DFT results

- ordered Sn₀.₁Ge₀.₃Si₀.₆ [No. 44], +0.75% shear deformation between [001] and [010]: GGA-PBEsol energy difference ΔE with respect to the unstrained lattice 0.236 meV per atom, tangential stress 0.456 GPa
- HfO₄Si [No. 141], +1% biaxial strain in (001), no Poisson relaxation: r²SCAN energy difference ΔE with respect to the unstrained lattice 3.036 meV per atom, mean in-plane stress (negative in compression) 4.990 GPa
- SrAg2SnS4 [I222], -1.6% uniaxial strain along [010]: BLYP energy difference ΔE with respect to the unstrained lattice 0.223 meV per atom, uniaxial tensile stress (negative in compression) -0.163 GPa
- Hf₂SSe₅Sn [No. 156], under biaxial strain of -1% in the (0001) plane: rev-vdW-DF2 energy difference ΔE with respect to the unstrained lattice 2.279 meV per atom, mean in-plane stress (negative in compression) -1.429 GPa
- CaInZn₃ [No. 107], +2% biaxial strain in (100), no Poisson relaxation: MACE-MPA-0 (machine-learned potential) energy difference ΔE with respect to the unstrained lattice 5.363 meV per atom, mean in-plane stress (negative in compression) 1.901 GPa
- Sr2Ca2SiGe [Imma], -3% biaxial strain in the (001) plane: CHGNet 0.3.0+D3(BJ) (machine-learned potential) (remark: doubtful: it relaxed to a cell whose proportions differ from the given one's by over 8%) energy difference ΔE with respect to the unstrained lattice 7.135 meV per atom, mean in-plane stress (negative in compression) -1.301 GPa
- AgCu₅Ni₂ [No. 12], +2% biaxial strain in (010), no Poisson relaxation: r²SCAN (remark: doubtful) energy difference ΔE with respect to the unstrained lattice 10.30 meV per atom, mean in-plane stress (negative in compression) 6.565 GPa
- ordered Cd₀.₅Zn₀.₅O [No. 156], +1% [11̄00] uniaxial strain, lateral dimensions fixed: MACE-MPA-0 (machine-learned potential) energy difference ΔE with respect to the unstrained lattice 0.637 meV per atom, uniaxial tensile stress (negative in compression) 1.376 GPa
- GeO₄Zr [No. 125], under biaxial strain of +2% in the (001) plane: GGA-PBEsol energy difference ΔE with respect to the unstrained lattice 10.75 meV per atom, mean in-plane stress (negative in compression) 8.154 GPa
- SnAu2H8 [P-1], +1.6% uniaxial strain along [100]: r2SCAN+D3(BJ) energy difference ΔE with respect to the unstrained lattice 0.139 meV per atom, uniaxial tensile stress (negative in compression) 0.467 GPa
- AgCMnSc₂ [No. 123], +0.75% shear deformation between [001] and [110]: MACE-MPA-0 (machine-learned potential) energy difference ΔE with respect to the unstrained lattice 0.128 meV per atom, tangential stress 0.348 GPa
- MnO [No. 166], under biaxial strain of -1.2% in the (0001) plane: rigid-ion Morse (force field) (remark: doubtful) energy difference ΔE with respect to the unstrained lattice 2.567 meV per atom, mean in-plane stress (negative in compression) -3.188 GPa
- SrBi2O4 [C2/m], -3% biaxial strain in the (100) plane, other dimensions held: rev-vdW-DF2 energy difference ΔE with respect to the unstrained lattice 11.13 meV per atom, mean in-plane stress (negative in compression) -3.143 GPa
- CuNbO₃ [No. 14], under biaxial strain of +1% in the (001) plane: MACE-MPA-0+D3(BJ) (machine-learned potential) energy difference ΔE with respect to the unstrained lattice 1.502 meV per atom, mean in-plane stress (negative in compression) 2.079 GPa
- Mo, under biaxial strain of -2.25% in the (111) plane: spline MEAM (force field) energy difference ΔE with respect to the unstrained lattice 19.42 meV per atom, mean in-plane stress (negative in compression) -8.898 GPa
- AgF2H [R-3m], +2% biaxial strain in the (0001) plane: rSCAN energy difference ΔE with respect to the unstrained lattice 0.385 meV per atom, mean in-plane stress (negative in compression) 0.349 GPa
- CoPd4In3 [P2/m], +1.6% biaxial strain in the (001) plane: PET-OMat-S (machine-learned potential) energy difference ΔE with respect to the unstrained lattice 2.398 meV per atom, mean in-plane stress (negative in compression) 1.519 GPa
- AgCuS [No. 63], -3% biaxial strain in (001), no Poisson relaxation: r²SCAN energy difference ΔE with respect to the unstrained lattice 21.50 meV per atom, mean in-plane stress (negative in compression) -6.551 GPa
- SiO2 [P212121], +1% biaxial strain in the (010) plane: non-SCC DFTB (tight binding) energy difference ΔE with respect to the unstrained lattice 0.366 meV per atom, mean in-plane stress (negative in compression) 0.440 GPa
- Ga6Al2P5Sb3 [R3m], +1.6% biaxial strain in the (11-20) plane, other dimensions held: GGA-PBEsol energy difference ΔE with respect to the unstrained lattice 5.598 meV per atom, mean in-plane stress (negative in compression) 2.423 GPa
- Cu₂MgSSe₃Si [No. 8], under biaxial strain of -1.6% in the (001) plane: PET-MAD-S 1.6 (machine-learned potential) energy difference ΔE with respect to the unstrained lattice 2.447 meV per atom, mean in-plane stress (negative in compression) -1.191 GPa
- Al₅CoMn₄ [No. 123], under biaxial strain of +1% in the (001) plane: PET-OMat-S (machine-learned potential) energy difference ΔE with respect to the unstrained lattice 1.831 meV per atom, mean in-plane stress (negative in compression) 2.285 GPa
- ordered Cd₀.₇₅Hg₀.₂₅Se [No. 6], under biaxial strain of -2.4% in the (100) plane: GGA-PBEsol energy difference ΔE with respect to the unstrained lattice 9.049 meV per atom, mean in-plane stress (negative in compression) -2.081 GPa
- MoO₈V₂ [No. 35], under biaxial strain of +1% in the (010) plane: PET-OMAD-S (machine-learned potential) energy difference ΔE with respect to the unstrained lattice 1.235 meV per atom, mean in-plane stress (negative in compression) 1.503 GPa
- Co₂Cu₅Ni₅ [No. 12], +1.5% biaxial strain in (001), no Poisson relaxation: PET-OMat-S (machine-learned potential) energy difference ΔE with respect to the unstrained lattice 5.738 meV per atom, mean in-plane stress (negative in compression) 5.285 GPa
- Ti₂W₅ [No. 12], under uniaxial strain of +1.6% in the [010] direction: PET-OMat-S (machine-learned potential) energy difference ΔE with respect to the unstrained lattice 2.951 meV per atom, uniaxial tensile stress (negative in compression) 3.657 GPa
- L12 AlPt₃, under biaxial strain of +1.6% in the (110) plane: SevenNet-0 (machine-learned potential) energy difference ΔE with respect to the unstrained lattice 5.838 meV per atom, mean in-plane stress (negative in compression) 3.932 GPa
- Y2Pt4ZnGa3 [P-4m2], -3.6% uniaxial strain along [110]: SevenNet-0 (machine-learned potential) energy difference ΔE with respect to the unstrained lattice 6.227 meV per atom, uniaxial tensile stress (negative in compression) -3.266 GPa
- O₇Si₂Y₂ [No. 11], +6.75% shear deformation between [001] and [010]: r²SCAN energy difference ΔE with respect to the unstrained lattice 15.03 meV per atom, tangential stress 5.493 GPa
- hexagonal Li₃Sb, under biaxial strain of +1.2% in the (0001) plane: optB88-vdW energy difference ΔE with respect to the unstrained lattice 1.591 meV per atom, mean in-plane stress (negative in compression) 0.977 GPa
- Hf₂InTe₄ [No. 10], under uniaxial strain of +2% in the [010] direction: SevenNet-l3i5 (machine-learned potential) energy difference ΔE with respect to the unstrained lattice 1.547 meV per atom, uniaxial tensile stress (negative in compression) 0.712 GPa
- BiO₃Sc [No. 9], under uniaxial strain of +0.75% in the [001] direction: GGA-PBEsol energy difference ΔE with respect to the unstrained lattice 0.357 meV per atom, uniaxial tensile stress (negative in compression) 1.323 GPa